Relaxed structures from a DFT study of these cases:
- an O vacancy with 2 La in place of 2 Hf beside it near the interface of amorphous HfO2 on amorphous SiO2
- an O vacancy near the interface of amorphous HfO2 on amorphous SiO2

They can include metastable forms and reference structures, such as a clean host or a free molecule. Learned potentials proposed many of the starting structures, and made any amorphous part.

A periodic cell (Hf38La2O149Si35, charge -1, net moment 1 μB), relaxed in r2SCAN:
224
Lattice="11 0 0 0 11 0 0 0 24.3671" pbc="T T T"
O 7.039 3.643 0.06
Si 8.021 2.345 0.194
Hf 8.108 7.316 0.234
Hf 3.405 10.778 0.192
O 1.301 3.237 0.539
O 0.964 8.697 0.764
O 7.072 1.222 0.928
Hf 4.4 7.6 0.876
O 9.344 2.755 1.073
O 1.727 0.321 1.21
Hf 10.632 4.552 1.156
O 6.312 8.002 1.237
O 8.775 5.719 1.444
O 9.076 8.67 1.46
Hf 7.305 10.048 1.502
Hf 10.903 10.499 1.504
O 4.073 0.917 1.819
O 3.59 9.32 1.817
O 9.029 0.104 2.072
Hf 2.33 2.13 2.063
O 0.703 5.833 2.233
O 3.479 6.7 2.405
O 4.194 3.385 2.484
Hf 5.703 1.956 2.69
O 0.154 1.326 2.847
O 7.413 3.033 2.949
O 5.894 10.809 2.944
Hf 9.245 1.882 3.145
Hf 1.611 7.632 3.093
O 0.256 9.257 3.109
O 9.863 4.09 3.235
Hf 7.962 4.989 3.238
O 7.537 9.127 3.332
O 1.527 3.428 3.386
Hf 9.399 8.445 3.546
Hf 3.806 10.45 3.48
Hf 4.061 5.111 3.638
O 6.029 5.524 3.567
O 2.554 0.967 3.829
Hf 0.433 5.003 4.309
O 0.004 7.113 4.341
O 2.873 8.701 4.315
O 8.158 0.648 4.419
O 8.383 6.701 4.376
O 2.255 5.97 4.541
O 5.35 1.693 4.608
Hf 6.729 10.1 4.899
Hf 1.172 1.946 4.975
O 10.026 2.269 5.174
O 3.851 3.862 5.23
O 4.734 10.172 5.235
O 7.703 4.423 5.401
O 6.187 8.155 5.444
O 9.155 9.269 5.474
O 4.552 6.21 5.567
O 0.321 0.134 5.668
Hf 6.628 6.215 5.691
O 1.27 3.863 5.815
O 10.208 5.293 5.99
Hf 4.143 8.274 6.011
Hf 9.232 0.373 6.115
Hf 9.804 7.305 6.118
Hf 4.43 2.248 6.298
O 2.483 1.592 6.461
Hf 2.745 5.127 6.541
Hf 9.151 3.603 6.595
O 7.256 10.694 6.791
O 2.866 9.539 7.022
O 8.048 6.803 7.097
O 0.41 8.159 7.136
O 8.365 1.854 7.183
Hf 1.001 10.127 7.218
O 3.106 6.969 7.416
O 5.966 2.903 7.537
O 3.566 3.758 7.816
O 4.646 0.799 7.853
O 5.045 8.698 7.87
O 10.123 10.766 7.932
O 10.856 3.083 8.014
O 1.234 5.46 8.1
O 5.825 5.79 8.11
Hf 6.747 1.039 8.277
O 8.716 4.339 8.417
Hf 1.56 7.383 8.735
La 1.888 2.255 8.806
Hf 3.885 10.186 8.782
O 1.969 10.993 8.789
Hf 7.762 6.055 8.979
Hf 5.147 3.992 9.18
Hf 10.676 4.639 9.246
Hf 4.862 7.318 9.313
O 9.734 6.527 9.378
O 3.091 8.381 9.607
O 6.066 10.436 9.575
O 8.358 1.129 9.719
O 0.28 8.992 9.668
O 6.884 7.634 9.851
Hf 10.012 10.834 9.872
O 5.997 2.23 9.995
O 3.844 5.723 10.001
O 6.858 4.632 10.257
O 1.109 3.762 10.483
O 0.208 1.178 10.569
O 1.089 6.409 10.565
O 3.742 3.388 10.658
Hf 7.854 2.874 10.793
O 8.964 9.352 10.84
O 9.63 3.816 10.908
Hf 10.373 7.711 10.964
Hf 6.935 9.378 10.973
O 3.748 10.6 11.106
O 5.016 8.332 11.268
Hf 2.49 5.032 11.352
La 4.584 1.684 11.925
Hf 0.002 2.608 11.975
O 8.923 6.722 12.044
Si 4.006 9.323 12.07
O 7.044 0.013 12.206
O 9.09 1.68 12.272
O 2.211 1.965 12.319
O 6.814 2.538 12.599
O 0.265 8.033 12.667
Si 7.73 1.222 13.011
O 0.815 4.316 13.019
O 3.362 5.796 13.004
O 7.15 8.314 13.017
O 2.826 8.667 12.972
O 5.018 9.849 13.315
Si 8.306 7.197 13.424
Si 1.759 1.437 13.783
O 0.21 1.792 13.845
O 2.016 10.867 13.949
Si 5.974 8.779 14.094
Si 10.956 7.706 14.198
O 9.479 4.194 14.287
O 7.62 6.021 14.307
Si 4.208 6.07 14.336
O 5.182 7.395 14.316
Si 0.081 4.619 14.436
O 9.359 7.971 14.408
Si 2.268 9.35 14.352
O 7.723 0.932 14.59
O 5.017 4.669 14.608
O 0.258 6.204 14.68
O 2.821 2.156 14.792
O 0.947 8.693 15.01
Si 8.307 4.855 15.206
O 6.85 9.496 15.266
O 3.377 9.313 15.543
O 3.396 6.324 15.741
O 0.568 3.896 15.8
O 7.144 3.886 15.811
Si 7.658 10.845 15.778
Si 5.528 3.974 15.988
O 4.888 2.497 16.233
Si 3.335 2.03 16.32
O 9.162 10.761 16.398
O 9.116 5.474 16.456
O 0.242 1.422 16.842
O 3.052 0.545 16.853
O 6.766 0.372 17.011
Si 3.328 9.975 17.018
Si 0.804 2.952 17.078
O 4.967 4.857 17.238
Si 4.15 6.271 17.184
O 2.417 2.953 17.279
O 5.315 7.385 17.367
Si 9.99 0.62 17.516
O 4.733 9.893 17.733
Si 8.919 5.734 18.028
O 2.333 9.15 17.982
O 7.614 6.6 18.226
Si 6.144 10.444 18.17
O 9.109 1.788 18.256
O 3.079 6.582 18.352
O 0.109 3.467 18.453
Si 6.424 7.586 18.537
O 7.009 9.101 18.457
O 10.196 6.536 18.577
O 10.447 10.606 18.692
O 8.668 4.338 18.795
Si 9.648 3.094 19.074
Si 2.577 7.965 19.074
O 5.978 0.315 19.494
O 1.195 7.679 19.788
Si 10.671 7.239 19.946
O 5.864 7.198 20.001
O 3.627 8.449 20.221
Si 9.897 10.197 20.172
O 9.824 8.586 20.265
O 8.415 10.783 20.4
Si 7.022 0.531 20.695
O 9.679 2.858 20.683
O 7.208 2.116 20.826
O 10.537 6.164 21.145
Si 4.716 7.59 21.081
O 10.875 10.849 21.275
O 3.946 6.283 21.641
Si 8.376 2.86 21.661
O 7.853 4.338 22.032
O 6.36 10.941 22.025
O 5.454 8.478 22.233
O 0.999 1.83 22.62
O 5.24 4.249 22.623
Si 0.424 0.298 22.726
O 2.626 4.097 22.716
Si 10.698 6.539 22.722
O 1.045 7.493 22.75
Si 3.897 5.146 22.826
O 8.577 2.027 23.046
Si 6.213 9.692 23.015
O 1.713 10.239 23.025
Si 6.713 4.635 23.169
O 9.45 7.401 23.188
Si 2.038 2.773 23.473
O 6.794 6.155 23.615
O 10.814 5.252 23.692
Si 1.634 8.656 23.671
O 3.25 8.612 23.826
O 7.581 9.302 23.776
O 10.45 0.005 23.948
O 3.215 1.77 23.957
O 3.942 5.931 24.223
O 5.351 10.232 24.287

A periodic cell (Hf38La2O149Si35, charge -1, net moment 1 μB), relaxed in r2SCAN:
224
Lattice="11 0 0 0 11 0 0 0 24.3671" pbc="T T T"
O 7.034 3.61 0.081
Si 8.019 2.313 0.207
Hf 3.37 10.766 0.192
Hf 8.071 7.305 0.251
O 1.278 3.229 0.551
O 0.948 8.67 0.809
O 7.053 1.194 0.928
Hf 4.368 7.584 0.861
O 9.335 2.712 1.099
O 1.678 0.33 1.221
Hf 10.59 4.529 1.15
O 6.274 8.012 1.244
O 8.743 5.697 1.451
O 9.032 8.643 1.492
Hf 7.276 10.034 1.527
Hf 10.87 10.489 1.545
O 4.039 0.904 1.822
O 3.585 9.318 1.795
O 8.99 0.083 2.106
Hf 2.315 2.125 2.076
O 0.675 5.784 2.229
O 3.428 6.692 2.385
O 4.155 3.373 2.481
Hf 5.673 1.942 2.673
O 0.094 1.241 2.953
O 7.379 3.009 2.961
O 5.857 10.804 2.952
Hf 1.545 7.596 3.084
O 0.22 9.241 3.143
Hf 9.203 1.855 3.207
O 9.821 4.058 3.244
Hf 7.936 4.967 3.246
O 1.473 3.374 3.404
O 7.497 9.138 3.379
Hf 3.761 10.427 3.475
Hf 4.028 5.122 3.615
O 5.998 5.517 3.551
Hf 9.353 8.453 3.592
O 2.506 0.928 3.823
Hf 0.394 4.934 4.321
O 10.943 7.051 4.313
O 2.837 8.676 4.29
O 8.329 6.693 4.359
O 8.153 0.615 4.482
O 2.2 5.934 4.531
O 5.352 1.684 4.598
Hf 6.662 10.126 4.931
Hf 1.126 1.863 5.013
O 9.98 2.271 5.237
O 3.868 3.888 5.226
O 4.655 10.191 5.256
O 7.649 4.423 5.423
O 4.487 6.259 5.494
O 6.134 8.181 5.474
O 9.176 9.252 5.542
Hf 6.562 6.23 5.653
O 1.258 3.804 5.834
O 0.298 0.165 5.998
O 10.172 5.231 6.003
Hf 4.059 8.302 6.019
Hf 9.809 7.255 6.109
Hf 9.204 0.34 6.207
Hf 4.437 2.265 6.273
O 2.537 1.621 6.406
Hf 2.721 5.115 6.506
Hf 9.072 3.599 6.661
O 7.185 10.702 6.818
O 8.028 6.771 7.048
O 0.422 7.982 7.12
O 2.712 9.474 7.1
O 8.294 1.85 7.186
O 3.163 6.914 7.442
O 5.933 2.948 7.546
Hf 0.81 9.971 7.56
O 3.528 3.763 7.811
O 4.609 0.824 7.86
O 4.995 8.745 7.861
O 5.784 5.818 8.046
O 10.725 3.128 8.054
O 1.226 5.375 8.102
O 9.928 10.764 8.157
Hf 6.666 1.084 8.276
O 8.583 4.262 8.607
La 1.791 2.277 8.661
O 1.972 0.03 8.84
Hf 1.629 7.277 8.753
Hf 3.826 10.207 8.781
Hf 7.726 6.111 8.911
Hf 5.042 4.058 9.171
Hf 10.668 4.668 9.326
O 9.699 6.529 9.333
Hf 4.831 7.34 9.276
O 0.409 8.869 9.494
O 3.102 8.393 9.644
O 6.1 10.482 9.569
O 8.238 1.418 9.703
O 6.872 7.684 9.766
O 3.732 5.77 9.939
O 5.92 2.345 10.004
Hf 9.726 0.183 10.08
O 6.693 4.833 10.296
O 0.294 1.238 10.458
O 1.137 3.745 10.469
O 1.015 6.349 10.556
Hf 7.798 3.196 10.657
O 3.764 3.481 10.771
O 8.981 9.402 10.785
Hf 10.385 7.785 10.869
Hf 6.92 9.36 10.938
O 9.669 3.802 11.042
O 3.802 10.626 11.124
O 5.033 8.332 11.262
Hf 2.479 5.027 11.393
La 4.664 1.71 11.918
O 8.948 6.744 11.949
Hf 0.095 2.559 11.964
O 7.012 0.034 12.116
O 9.348 1.228 12.135
Si 4.037 9.336 12.074
O 2.258 1.909 12.326
O 7.139 2.569 12.497
O 0.265 8.093 12.586
Si 7.9 1.149 12.859
O 0.901 4.298 13
O 3.395 5.831 13.008
O 7.174 8.3 12.969
O 2.845 8.696 12.968
Si 8.338 7.179 13.346
O 5.057 9.837 13.324
Si 1.813 1.444 13.811
O 0.277 1.857 13.878
O 2.008 10.874 14.016
Si 10.977 7.71 14.114
Si 6.028 8.767 14.078
O 7.671 5.977 14.209
O 9.541 4.164 14.277
Si 4.249 6.073 14.339
O 5.242 7.385 14.328
O 9.379 7.952 14.34
Si 0.139 4.606 14.409
Si 2.283 9.35 14.359
O 7.845 0.879 14.457
O 5.044 4.659 14.601
O 0.286 6.203 14.576
O 2.892 2.168 14.795
O 0.957 8.666 14.969
Si 8.352 4.847 15.16
O 6.936 9.48 15.223
O 3.382 9.299 15.554
O 3.439 6.326 15.744
Si 7.74 10.85 15.694
O 0.624 3.945 15.808
O 7.186 3.885 15.776
Si 5.574 3.979 15.985
Si 3.379 2.04 16.335
O 4.932 2.507 16.259
O 9.122 5.517 16.411
O 9.223 10.78 16.37
O 0.278 1.454 16.832
O 6.816 0.384 16.907
O 3.078 0.553 16.857
Si 3.359 9.982 17.019
Si 0.841 2.981 17.08
O 5.031 4.877 17.232
Si 4.197 6.283 17.185
O 2.455 2.969 17.284
O 5.351 7.406 17.369
Si 10.032 0.639 17.501
O 4.787 9.913 17.687
Si 8.943 5.75 17.992
O 2.381 9.161 18.005
Si 6.204 10.477 18.092
O 9.137 1.797 18.243
O 7.652 6.627 18.232
O 3.121 6.584 18.352
O 7.056 9.132 18.418
O 0.133 3.481 18.455
Si 6.465 7.621 18.532
O 10.232 6.529 18.552
O 8.686 4.345 18.743
O 10.492 10.629 18.683
Si 9.662 3.109 19.061
Si 2.607 7.959 19.082
O 6.043 0.371 19.402
O 1.22 7.657 19.784
Si 10.689 7.235 19.928
O 5.903 7.244 20.001
O 3.643 8.436 20.242
O 9.85 8.591 20.227
Si 9.922 10.203 20.152
O 8.443 10.795 20.364
Si 7.039 0.522 20.652
O 9.662 2.883 20.674
O 7.203 2.103 20.851
O 10.52 6.17 21.134
Si 4.737 7.567 21.086
O 10.869 10.838 21.292
O 3.977 6.237 21.613
Si 8.371 2.859 21.671
O 6.352 10.861 21.934
O 7.833 4.329 22.054
O 5.446 8.422 22.279
O 0.958 1.816 22.649
O 2.602 4.077 22.71
O 5.222 4.207 22.654
Si 10.649 6.527 22.718
Si 0.387 0.282 22.756
Si 3.883 5.117 22.817
O 0.987 7.492 22.773
Si 6.197 9.68 23.002
O 8.587 2.022 23.055
O 1.675 10.224 23.062
Si 6.693 4.606 23.198
O 9.388 7.375 23.181
Si 2.009 2.762 23.483
O 10.767 5.234 23.684
O 6.752 6.122 23.663
Si 1.595 8.639 23.701
O 3.212 8.59 23.824
O 7.551 9.304 23.797
O 3.188 1.762 23.964
O 10.411 10.974 23.975
O 3.904 5.918 24.205
O 5.307 10.266 24.229

A periodic cell (Hf38La2O149Si35), relaxed in r2SCAN:
224
Lattice="11 0 0 0 11 0 0 0 24.3671" pbc="T T T"
O 7.032 3.633 0.091
Si 8.013 2.332 0.207
Hf 8.032 7.313 0.219
Hf 3.349 10.777 0.199
O 1.243 3.267 0.565
O 0.915 8.715 0.767
O 7.034 1.218 0.931
Hf 4.343 7.602 0.861
O 9.323 2.739 1.111
O 1.671 0.347 1.243
Hf 10.58 4.554 1.163
O 6.251 8.023 1.245
O 8.717 5.75 1.5
O 9.012 8.651 1.481
Hf 7.256 10.057 1.511
Hf 10.866 10.495 1.531
O 4.041 0.907 1.829
O 3.544 9.328 1.811
O 8.973 0.098 2.069
Hf 2.328 2.151 2.057
O 0.638 5.825 2.277
O 3.416 6.708 2.402
O 4.155 3.39 2.48
Hf 5.667 1.95 2.667
O 0.078 1.209 2.989
O 7.374 3.002 2.989
O 5.856 10.803 2.952
Hf 1.562 7.615 3.131
O 0.18 9.182 3.102
Hf 9.203 1.84 3.204
O 9.812 4.065 3.259
Hf 7.92 4.951 3.265
O 1.449 3.382 3.392
O 7.507 9.145 3.376
Hf 9.31 8.351 3.491
Hf 3.761 10.448 3.48
Hf 4.023 5.132 3.623
O 5.995 5.517 3.6
O 2.515 0.957 3.821
Hf 0.381 4.929 4.332
O 8.353 6.693 4.349
O 2.823 8.697 4.318
O 10.899 7.085 4.382
O 8.18 0.572 4.483
O 2.171 5.956 4.54
O 5.348 1.68 4.593
Hf 6.657 10.113 4.929
Hf 1.126 1.858 5.015
O 9.984 2.264 5.241
O 3.851 3.89 5.219
O 4.66 10.189 5.259
O 7.666 4.444 5.45
O 4.467 6.261 5.506
O 6.138 8.167 5.472
O 9.27 9.131 5.457
Hf 6.54 6.218 5.698
O 1.248 3.813 5.827
O 0.311 0.153 6.013
O 10.183 5.263 6.042
Hf 4.059 8.307 6.038
Hf 9.223 0.317 6.204
Hf 9.848 7.248 6.207
Hf 4.434 2.264 6.269
O 2.533 1.628 6.416
Hf 2.722 5.117 6.52
Hf 9.089 3.579 6.675
O 7.237 10.655 6.808
O 8.052 6.813 7.054
O 2.724 9.471 7.117
O 8.308 1.828 7.168
O 0.437 7.966 7.168
O 5.944 2.934 7.537
O 3.178 6.91 7.461
Hf 0.841 9.981 7.596
O 4.633 0.802 7.828
O 3.544 3.762 7.801
O 5.011 8.741 7.864
O 10.738 3.123 8.049
O 5.823 5.82 8.006
O 1.244 5.367 8.105
O 9.929 10.733 8.158
Hf 6.676 1.07 8.266
O 8.595 4.263 8.597
La 1.814 2.282 8.689
Hf 1.66 7.265 8.796
Hf 3.862 10.208 8.803
O 2.004 0.037 8.86
Hf 7.742 6.112 8.921
Hf 5.058 4.043 9.167
Hf 10.675 4.661 9.326
O 9.732 6.543 9.265
Hf 4.845 7.333 9.279
O 0.442 8.87 9.509
O 6.107 10.477 9.558
O 8.244 1.425 9.685
O 3.127 8.396 9.653
O 6.885 7.68 9.763
O 3.739 5.766 9.932
O 5.925 2.332 9.994
Hf 9.724 0.188 10.082
O 6.699 4.827 10.28
O 0.291 1.239 10.455
O 1.137 3.741 10.472
O 1.017 6.333 10.563
Hf 7.799 3.182 10.67
O 3.766 3.468 10.746
O 8.989 9.402 10.782
Hf 10.386 7.784 10.863
Hf 6.928 9.357 10.945
O 9.666 3.809 11.032
O 3.824 10.622 11.121
O 5.047 8.326 11.253
Hf 2.487 5.012 11.403
La 4.659 1.71 11.937
O 8.934 6.737 11.903
Hf 0.094 2.562 11.971
O 7.017 0.037 12.102
O 9.334 1.248 12.12
Si 4.049 9.327 12.073
O 2.262 1.923 12.318
O 7.125 2.567 12.501
O 0.27 8.068 12.571
Si 7.895 1.149 12.863
O 0.906 4.293 13.002
O 3.408 5.817 13.003
O 7.179 8.291 12.955
O 2.854 8.681 12.955
Si 8.338 7.157 13.317
O 5.071 9.825 13.318
Si 1.823 1.439 13.804
O 0.281 1.833 13.866
O 2.045 10.87 13.978
Si 10.984 7.7 14.106
Si 6.039 8.753 14.078
O 7.673 5.951 14.171
O 9.553 4.163 14.275
Si 4.259 6.06 14.34
O 5.253 7.371 14.321
O 9.382 7.924 14.31
Si 2.292 9.345 14.346
Si 0.15 4.605 14.417
O 7.846 0.869 14.453
O 5.05 4.644 14.595
O 0.309 6.201 14.58
O 2.896 2.167 14.787
O 0.951 8.681 14.945
Si 8.354 4.843 15.151
O 6.95 9.467 15.216
O 3.384 9.285 15.544
O 3.447 6.317 15.741
Si 7.745 10.84 15.695
O 0.63 3.934 15.81
O 7.193 3.876 15.767
Si 5.58 3.966 15.982
Si 3.385 2.029 16.329
O 4.939 2.494 16.25
O 9.109 5.536 16.397
O 9.229 10.775 16.365
O 3.077 0.54 16.836
O 0.282 1.445 16.831
O 6.816 0.374 16.901
Si 3.358 9.97 17.01
Si 0.849 2.97 17.084
O 5.036 4.866 17.226
Si 4.201 6.271 17.185
O 2.463 2.956 17.281
O 5.353 7.396 17.372
Si 10.034 0.632 17.5
O 4.785 9.904 17.68
Si 8.939 5.749 17.985
O 2.377 9.149 17.992
Si 6.201 10.469 18.087
O 9.14 1.788 18.244
O 7.647 6.616 18.25
O 3.124 6.574 18.351
O 7.057 9.127 18.415
O 0.141 3.47 18.459
O 10.226 6.527 18.549
Si 6.463 7.617 18.537
O 8.691 4.336 18.722
O 10.486 10.62 18.683
Si 9.665 3.104 19.056
Si 2.603 7.95 19.074
O 6.038 0.364 19.397
O 1.219 7.642 19.779
Si 10.685 7.232 19.924
O 5.901 7.255 20.01
O 3.633 8.436 20.238
O 9.856 8.591 20.238
Si 9.915 10.203 20.152
O 8.433 10.785 20.376
Si 7.03 0.519 20.647
O 9.654 2.889 20.672
O 7.196 2.099 20.85
O 10.507 6.171 21.138
Si 4.728 7.576 21.084
O 10.86 10.858 21.289
O 3.973 6.248 21.624
Si 8.362 2.861 21.663
O 6.333 10.875 21.937
O 7.812 4.329 22.049
O 5.425 8.432 22.289
Si 0.381 0.311 22.744
O 0.953 1.845 22.651
O 2.58 4.105 22.726
O 5.198 4.205 22.672
Si 10.635 6.553 22.713
Si 3.87 5.133 22.825
O 0.975 7.517 22.753
Si 6.171 9.695 23
O 1.68 10.263 23.048
O 8.579 2.038 23.06
Si 6.676 4.603 23.191
O 9.371 7.4 23.176
Si 1.982 2.797 23.497
O 6.737 6.124 23.648
O 10.746 5.279 23.713
Si 1.58 8.671 23.672
O 3.196 8.615 23.828
O 7.527 9.318 23.801
O 10.416 0.003 23.973
O 3.151 1.811 24.039
O 3.894 5.934 24.217
O 5.291 10.281 24.241

A periodic cell (Hf38La2O149Si35, charge -1, net moment 1 μB), relaxed in r2SCAN:
224
Lattice="11 0 0 0 11 0 0 0 24.3671" pbc="T T T"
O 7.037 3.666 0.045
Si 8.022 2.374 0.193
Hf 3.393 10.798 0.192
Hf 8.105 7.298 0.253
O 1.324 3.235 0.543
O 0.925 8.754 0.689
O 7.056 1.256 0.92
Hf 4.382 7.624 0.879
O 9.353 2.764 1.073
Hf 10.638 4.564 1.141
O 1.716 0.341 1.213
O 6.295 8.005 1.225
O 8.803 5.607 1.3
O 9.082 8.748 1.396
Hf 7.302 10.079 1.47
Hf 10.883 10.503 1.485
O 4.071 0.94 1.826
O 3.565 9.334 1.833
O 9.01 0.15 2.042
Hf 2.321 2.139 2.078
O 0.671 5.871 2.275
O 3.476 6.712 2.422
O 4.2 3.413 2.493
Hf 5.718 1.992 2.683
O 0.143 1.331 2.873
O 7.415 3.087 2.948
O 5.907 10.821 2.94
O 0.228 9.183 3.048
Hf 9.23 1.905 3.14
Hf 1.619 7.634 3.146
Hf 7.998 5.094 3.233
O 9.853 4.124 3.259
O 7.537 9.105 3.299
O 1.507 3.438 3.397
Hf 9.352 8.323 3.413
Hf 3.825 10.475 3.479
Hf 4.08 5.131 3.648
O 6.047 5.544 3.611
O 2.55 0.97 3.839
Hf 0.412 5.01 4.335
O 2.874 8.718 4.339
O 8.17 0.623 4.414
O 10.965 7.135 4.419
O 8.377 6.707 4.531
O 5.338 1.7 4.596
O 2.235 5.986 4.556
Hf 6.744 10.06 4.883
Hf 1.162 1.946 4.979
O 10.021 2.268 5.184
O 3.845 3.868 5.232
O 4.756 10.164 5.232
O 9.189 9.17 5.445
O 7.691 4.415 5.453
O 6.19 8.134 5.466
O 4.536 6.21 5.583
O 0.327 0.123 5.683
O 1.261 3.87 5.825
Hf 6.624 6.185 5.759
Hf 4.151 8.273 6.015
Hf 9.239 0.344 6.099
O 10.206 5.309 6.05
Hf 9.773 7.307 6.182
Hf 4.431 2.245 6.288
O 2.486 1.601 6.461
Hf 2.751 5.123 6.549
Hf 9.137 3.587 6.607
O 7.281 10.658 6.776
O 2.862 9.521 7.031
O 8.377 1.822 7.177
O 8.061 6.814 7.169
O 0.397 8.12 7.182
Hf 0.995 10.1 7.23
O 3.126 6.955 7.447
O 5.974 2.884 7.534
O 4.653 0.781 7.838
O 3.578 3.753 7.817
O 5.049 8.695 7.877
O 10.109 10.723 7.93
O 10.86 3.061 8.023
O 1.252 5.44 8.122
O 5.853 5.774 8.108
Hf 6.753 1.016 8.264
O 8.706 4.305 8.447
La 1.898 2.245 8.805
Hf 1.578 7.361 8.761
Hf 3.888 10.18 8.783
O 1.964 10.983 8.783
Hf 7.773 6.032 9.037
Hf 5.156 3.972 9.177
Hf 10.683 4.613 9.247
Hf 4.863 7.308 9.313
O 9.759 6.515 9.357
O 3.1 8.378 9.622
O 6.072 10.427 9.57
O 8.363 1.112 9.712
O 0.294 8.985 9.682
O 6.882 7.622 9.862
Hf 10.015 10.823 9.871
O 6.007 2.213 9.985
O 3.85 5.712 10.004
O 6.846 4.619 10.286
O 1.114 3.749 10.487
O 0.211 1.169 10.568
O 1.102 6.4 10.584
O 3.749 3.372 10.651
Hf 7.864 2.858 10.784
O 8.967 9.34 10.837
O 9.635 3.812 10.918
Hf 10.381 7.702 10.963
Hf 6.937 9.373 10.974
O 3.753 10.596 11.101
O 5.02 8.326 11.267
Hf 2.499 5.016 11.356
La 4.592 1.675 11.926
Hf 0.008 2.597 11.977
O 8.913 6.714 12.024
Si 4.006 9.316 12.065
O 7.047 0.006 12.205
O 9.095 1.667 12.267
O 2.218 1.964 12.32
O 6.821 2.53 12.59
O 0.263 8.025 12.665
Si 7.734 1.215 13.009
O 0.819 4.307 13.02
O 3.369 5.786 13.002
O 7.15 8.307 13.013
O 2.825 8.662 12.965
O 5.019 9.843 13.31
Si 8.303 7.184 13.412
Si 1.767 1.434 13.784
O 0.217 1.783 13.846
O 2.026 10.864 13.944
Si 5.975 8.774 14.092
Si 10.957 7.699 14.197
O 9.483 4.188 14.291
O 7.62 6.007 14.293
Si 4.212 6.063 14.337
O 5.185 7.389 14.316
Si 2.271 9.346 14.348
Si 0.086 4.613 14.438
O 9.357 7.955 14.397
O 7.72 0.931 14.588
O 5.022 4.664 14.61
O 0.265 6.198 14.678
O 2.827 2.157 14.791
O 0.946 8.693 15.003
Si 8.309 4.853 15.206
O 6.852 9.494 15.26
O 3.381 9.307 15.536
O 3.392 6.317 15.736
O 0.573 3.89 15.801
O 7.146 3.886 15.816
Si 7.66 10.843 15.776
Si 5.531 3.972 15.993
O 4.891 2.494 16.238
Si 3.338 2.027 16.321
O 9.167 10.761 16.388
O 9.114 5.485 16.451
O 3.05 0.54 16.844
O 0.245 1.418 16.844
O 6.773 0.369 17.012
Si 3.329 9.972 17.011
Si 0.806 2.947 17.081
O 4.964 4.857 17.239
Si 4.14 6.267 17.183
O 2.42 2.949 17.281
O 5.296 7.39 17.369
Si 9.989 0.618 17.513
O 4.734 9.897 17.724
Si 8.905 5.737 18.025
O 2.329 9.146 17.966
O 9.108 1.789 18.248
O 7.586 6.585 18.213
Si 6.144 10.444 18.171
O 3.063 6.574 18.346
O 0.108 3.468 18.451
Si 6.411 7.585 18.536
O 7.004 9.097 18.455
O 10.167 6.553 18.584
O 10.433 10.6 18.689
O 8.664 4.336 18.784
Si 9.645 3.095 19.069
Si 2.564 7.962 19.063
O 5.972 0.316 19.493
O 1.178 7.684 19.769
O 5.854 7.203 20.002
Si 10.656 7.248 19.953
O 3.615 8.451 20.205
Si 9.887 10.208 20.176
O 9.82 8.599 20.286
O 8.402 10.788 20.402
Si 7.011 0.539 20.698
O 9.674 2.86 20.676
O 7.202 2.125 20.824
Si 4.703 7.602 21.075
O 10.528 6.171 21.15
O 10.864 10.884 21.264
O 3.932 6.3 21.641
Si 8.372 2.871 21.656
O 7.856 4.353 22.016
O 6.343 10.959 22.029
O 5.431 8.501 22.222
O 1 1.867 22.605
O 5.243 4.274 22.615
Si 0.429 0.335 22.709
O 2.637 4.111 22.72
Si 10.726 6.55 22.725
O 1.055 7.533 22.696
Si 3.9 5.165 22.828
O 8.576 2.047 23.046
Si 6.198 9.703 23.012
O 1.727 10.283 22.986
Si 6.719 4.66 23.155
O 9.47 7.38 23.229
Si 2.05 2.785 23.469
O 6.795 6.186 23.583
Si 1.629 8.7 23.623
O 10.912 5.267 23.687
O 3.242 8.645 23.823
O 7.566 9.306 23.762
O 10.461 0.045 23.936
O 3.226 1.767 23.929
O 3.944 5.953 24.225
O 5.346 10.242 24.297
